- rock-salt MgSe: diffusion Monte Carlo on cohesion (with LDA's fixed nodes, against r2SCAN) correction by diffusion Monte Carlo to the cohesive energy -0.02 eV per atom
- Mg5Si2O8F2 [P21/c]: diffusion Monte Carlo on cohesion (with LDA's fixed nodes, against r2SCAN) correction by diffusion Monte Carlo to the cohesive energy -0.03 eV per atom
- perovskite NaMgF₃ [Pnma]: diffusion Monte Carlo on cohesion (with LDA's fixed nodes, against r2SCAN) correction by diffusion Monte Carlo to the cohesive energy -0.02 eV per atom
- rutile MgF2 [P42/mnm]: diffusion Monte Carlo on cohesion (with LDA's fixed nodes, against r2SCAN) correction by diffusion Monte Carlo to the cohesive energy -0.04 eV per atom